formula, space group, case, theory, remark, result
a-Ga2O3, -, "one N2 molecule, at one cell's bottleneck, in a ring of 5 Ga and 5 O atoms, centred 1.44 Å from the nearest atom of the undisturbed glass, closest contact N to Ga 2.26 Å, at the transition state", r2SCAN+rVV10, "a learned potential made the glass; bonds of the glass change; for the intact gas, which may also react with the glass; a lower path may be missing", Bader charge of the molecule -0.16 e; bond length in the molecule 1.120 Å; largest displacement of an atom of the glass 1.45 Å; strain energy of the glass 1.79 eV
a-Ga-Zn-O (cation ratio Ga:Zn = 1:5), -, "O atom (bonded to 2 Ga and 1 Zn; 2.56 Å from the defect) at an O vacancy (charge 0; the missing O was bonded to 1 Ga and 3 Zn; nearest metals Ga at 1.6 Å, Zn at 1.7 Å, Zn at 2.6 Å, Zn at 2.8 Å and Ga at 3.2 Å)", LAK on r2SCAN geometries, such values missed their lab check; a learned potential made the glass, quadrupole coupling C_Q of ¹⁷O 4.21 MHz
"1.3×10²¹ cm⁻³ V-doped SiC (polytype 4H, P63mc, Si-site dopant fraction 2.78%)", -, "periodic array of neutral dopants, site beside 4 C (quasi-cubic), at the undoped r2SCAN lattice, site symmetry m, no spin-orbit coupling", TASK on r2SCAN geometries, "not checked against measurements; another form is close in energy, and other methods may prefer it; the conduction band edge is ill-defined", shift on doping of the lowest level into which the conduction band edge splits (majority spin) -0.461 eV; spectral weight of the lowest level into which the conduction band edge splits (majority spin) 21 %; shift on doping of the second-lowest level into which the conduction band edge splits (majority spin) 0.010 eV; spectral weight of the second-lowest level into which the conduction band edge splits (majority spin) 58 %; shift on doping of the third-lowest level into which the conduction band edge splits (majority spin) 0.327 eV; spectral weight of the third-lowest level into which the conduction band edge splits (majority spin) 8 %
amorphous In-Zn oxide (In:Zn = 1:1), -, "Zn atom (bonded to 5 O at 1.90 to 2.43 Å), defect-free, quenched sample 5", r2SCAN with semicore states, such values missed their lab check; a learned potential made the glass, quadrupole coupling C_Q of ⁶⁷Zn 22.7 MHz
"silanol-terminated SiO2 (α-cristobalite, (101) face) with 4.9 single ≡Si–OH sites per nm²", -, "C atom (in C4H12NOSi; bonded to 3 H and N; one of 2 alike) of the adsorbed product of the step O-SiMe2(NMe2)* + N2O → O-SiMe(NMe2)(OMe)* + N2 (earlier: SiMe2(NMe2)2 binds at O-H and loses NMe2 as HNMe2), coverage 0.61 per nm²", r2SCAN ΔSCF on r2SCAN+rVV10 geometries, not checked against measurements; the product may have lower forms, core-level C 1s binding-energy shift (relative to C bonded to 3 H and N in gaseous SiMe2(NMe2)2) 0.32 eV
CuAu-I ordered InGaAs2, P-4m2, "Si on Ga's site next to Zn on Ga's site, In and Ga in alternate (001) planes (the real alloy is mostly random), charge 0, atom: Si with 4 As at 2.37 to 2.41 Å, part of the defect", r²SCAN, -, Bader charge of Si (ground state) 1.16 e
HfSiO4, I41/amd, "Al on Si's site next to Ti on Hf's site, charge +2, spin 3/2, about C1 symmetry, nucleus: O with 1 Al at 1.79 Å and 1 Ti at 1.97 Å, 2.81 Å from the atom with the most spin", HSE, -, net p spin on the atom (in its PAW sphere) 0.589 electrons
diamond (C), -, "substitutional Na (Na_{C}), charge 0, spin 3/2, about Td symmetry", DD-PBE0 on HSE06 geometries, such values missed their lab check; not corrected for spin contamination; values under 150 MHz may be the supercell's, zero-field splitting D (spin-spin part only) 0.00 MHz; size of the zero-field splitting E (spin-spin part only) 0.00 MHz
"Nb(110) surface carrying 13.0 adsorbed sulfur atoms per nm², with no termination before adsorption", -, "reaction S(g) → S(surface), 0.92 nm² cell", rev-vdW-DF2//r2SCAN+rVV10, "r2SCAN+rVV10 missed its lab check; a rebuilt layer, which a real surface needn't reach", mean reaction energy (from zero up to this coverage) -5.75 eV
"SiH2CH3 adsorbed on the Si-precovered (2.6 nm⁻²), Ni/Si-terminated (111) surface of NiSi", -, 1.16 nm² cell, rev-vdW-DF2, this method missed its lab check on clean surfaces, "formation energy (against CH4(g), SiH4(g) and H2(g)) -0.48 eV; change in adsorption energy from the clean surface (positive if weaker) 0.25 eV"
"hydroxylated rutile SnO2(110), with 4.7 terminal OH and 4.7 bridging OH per nm², after replacing 0.8 OH per nm² by Br", -, "reaction OH(surface) + HBr(g) → Br(surface) + H2O(g), 1.29 nm² cell", r2SCAN+rVV10, not checked against measurements; sensitive to the slab's thickness, mean reaction energy (from zero up to this coverage) -0.50 eV
TiSi2, Cmcm, "Ag migration by the vacancy mechanism, on Ti's site, paired with a vacancy of Ti, axes a < c < b", PBEsol on r2SCAN geometries, the same calculation in r2SCAN missed its lab check; an upper bound, activation energy of diffusion at a fixed vacancy concentration 4.00 eV